Simulation summary

We ran r2SCAN+rVV10 on Sb3AsSe5S [P3m1] and found that its density ρ is 5.54 g/cm³, its energy above the convex hull of competing phases is 41 meV/atom and its E_coh per atom is 3.02 eV atom⁻¹.